DFT results

crystal & space group & functional & calculated band gap volume deformation potential [eV] & band gap pressure coefficient [meV per GPa] & calculated volume deformation potential of the minimum direct band gap [eV] \\
\hline
eulytine (bismuth orthosilicate) & - & DFT-r2SCAN & -1.57 & 24.0 & -0.83 \\
orthorhombic TiTaFeCoAs$_{2}$ & Pmn2$_{1}$, orthorhombic & DFT-r2SCAN & -0.41 & 2.1 & -1.73 \\
orthorhombic Li$_{3}$Ti$_{3}$V$_{5}$Co$_{8}$Si$_{8}$ & Pmm2, orthorhombic & DFT-r2SCAN & 0.03 & -0.2 & -0.69 \\
monoclinic La$_{2}$AlRhO$_{6}$ & P2$_{1}$/c, monoclinic & DFT-r2SCAN & -3.35 & 17.7 & -3.35 \\
hexagonal MgZrS$_{2}$ & P6$_{3}$/mmc, hexagonal & DFT-r2SCAN & 0.03 & -0.3 & -1.47 \\